First-principles data

We ran DFT (r2SCAN) on an O vacancy near the interface of amorphous HfO2 on amorphous SiO2 (2.7 Å into the amorphous HfO2 from interface 1, at a site bonded to 3 Hf) (remark: one site in one model; shallow levels aren't counted; includes a wider rearrangement of the stack; a lower structure may be missing) and found that its stable charge state q at EF = EV (amorphous HfO₂) is 2 e and its thermodynamically stable charge state for EF at the a-HfO₂ CBM is 0.00 e. When oxygen vacancy near the a-HfO₂/a-Al₂O₃ interface (0.5 Å into the amorphous Al2O3 from interface 2, at a site bonded to 2 Al + 1 Hf) is calculated with TASK (remark: one site in one model; shallow levels aren't counted; a nearby site is lower; a lower state of another sort isn't counted; a lower structure may be missing), the stable charge state q at EF = EV (amorphous HfO₂) is 2 e and the thermodynamically stable charge state for EF at the a-HfO₂ CBM is -2 e.